Calculated properties

Nb2N (P-31m), Be on Nb's site, rich limits set by the pure elements or spontaneous vacancies, ignoring other compounds / PBEsol on r2SCAN geometries (remark: not checked against measurements) / Be impurity formation energy in the Nb-rich limit, referenced to bulk Be: 2.41 eV / Be impurity formation energy in the N-rich limit, referenced to bulk Be: 0.80 eV
wurtzite GaN (P63mc), Be on Ga's site next to Mn on Ga's site, charge -1, spin 2, about Cs symmetry, nucleus: Ga with 4 N at 1.93 to 1.95 Å, 3.19 Å from the atom with the most spin, mean of 2 alike / HSE06 (remark: the isotropic part lacks core polarization) / gallium-69 hyperfine parameter along the principal axis of weakest coupling: 9.21 MHz / ⁶⁹Ga A-tensor eigenvalue of intermediate magnitude: 10.3 MHz / largest-magnitude principal value of the ⁶⁹Ga hyperfine tensor: 12.0 MHz
unsupported (-111) nanosheet comprising 6 cationic layers of m-Hf0.5Zr0.5O2 (P21/c), Hf and Zr in alternate planes, bare, doped with 1 N for O and 1 F for O per 44 Å² cell, dopants in the middle layers / r2SCAN+rVV10 (remark: not checked against measurements) / mean F–cation coordination number: 3 / mean F bond distance: 2.200 Å / average net Bader charge per F atom: -0.80 e / mean N–cation coordination number: 4 / mean N bond distance: 2.110 Å / average net Bader charge per N atom: -1.68 e
the aqueous conversion of [Y(C2H7O7P2)(H2O)6]²⁺ (square antiprismatic, singlet, ligand bound by 2 phosphoryl O, protonated at alcohol O and phosphoryl O ×3) to [Y(C2H7O7P2)(H2O)7]²⁺ (dodecahedral, singlet, ligand bound by 1 phosphoryl O, protonated at alcohol O and phosphoryl O ×3), balanced by liquid water; ligand, in any protonation state: 1-hydroxyethane-1,1-diphosphonate / ωB97M-V/SMD//B3LYP-D4 with no outer waters (remark: not checked against measurements) / ΔG° at 25 °C: 8.7 kJ mol⁻¹
GaAlSb2 (P-4m2), Ir on Al's site, an ordered alloy / r2SCAN+rVV10 (remark: this charge state isn't settled) / Q_Bader(Ir), q = 0: -0.72 e / Q_Bader(Ir), q = -1: -0.78 e
gaseous BMe3(NHMe2), name: (dimethylamine)trimethylboron / binary-encounter-Bethe (BEB) theory on G0W0 levels//ωB97X-D3(BJ) (remark: not checked against measurements) / ⟨σ_ion v⟩ for Maxwellian electrons at kT_e = 2 eV: 4.7e-16 m³/s / ⟨σ_ion v⟩ for Maxwellian electrons at kT_e = 3 eV: 4e-15 m³/s / ⟨σ_ion v⟩ for Maxwellian electrons at kT_e = 5 eV: 2.8e-14 m³/s / ⟨σ_ion v⟩ for Maxwellian electrons at kT_e = 10 eV: 1.5e-13 m³/s
bare a-HfO2, surface O atom (bonded to H and 2 Hf; 0.4 Å below the adsorbate-free surface's top heavy atom) beside reacted HF (split into F (on Hf) and H (on O)), adsorbed at an areal density of 0.84/nm² / PBEsol ΔSCF on r2SCAN+rVV10 geometries (remark: its lab check passed, but had no case like this; one small patch, and a learned potential made the glass; other products may be lower) / O 1s binding energy (referenced to the vacuum level of the adsorbate-free surface, calibrated to one measured line): 537.33 eV / EB(O 1s) − EB(substrate O 1s): 1.56 eV
clean TiO2 anatase (101), ordered monolayer of the phosphonic acid C11H23O3P (R-PO(OH)2 → RPO3H* + H*, R = undec-10-enyl, H* on a surface anion), packing density 3.45 molecules/nm², 2 per supercell / rev-vdW-DF2 (remark: this kind of calculation missed its lab check; such tilts were far too large) / tail tilt ⟨θ⟩ from the surface normal: 50.5 °
amorphous Ga-Zn mixed oxide with a molar Ga-to-Zn ratio of 1:2, O atom (bonded to 1 Ga and 2 Zn at 1.78 to 1.96 Å), defect-free, melt-quenched sample 5 / LAK on r2SCAN geometries (remark: such values missed their lab check; a learned potential made the glass; the sign means little, as η is near 1) / C_Q(¹⁷O): -4.20 MHz
gaseous CoF, name: cobalt monofluoride / binary-encounter-Bethe (BEB) theory on G0W0 levels//ωB97X-D3(BJ) (remark: not checked against measurements; a ground state's spin is unsure; spin-contaminated) / peak total electron-impact ionisation cross-section: 5.67 Å² / peak position of the electron-impact ionization cross section: 113 eV
gaseous GaMe2Br, name: bromodimethylgallium / binary-encounter-Bethe (BEB) theory on G0W0 levels//ωB97X-D3(BJ) (remark: not checked against measurements) / electron-impact TICS at 70 eV: 13.8 Å² / electron-impact TICS at 100 eV: 13.3 Å² / electron-impact TICS at 200 eV: 10.4 Å² / electron-impact TICS at 500 eV: 6.24 Å² / electron-impact TICS at 1000 eV: 3.85 Å²
an extra Rh atom in amorphous Nb2O5, charge -1, Fermi level at mid-gap, mean over cells' lowest sites / r2SCAN+rVV10 on r2SCAN geometries (remark: not checked against measurements; a learned potential made the glass; the glass settled further in some cells) / solution energy with bulk rhodium as the reference state: 2.79 eV / solution energy relative to a free rhodium atom: -3.00 eV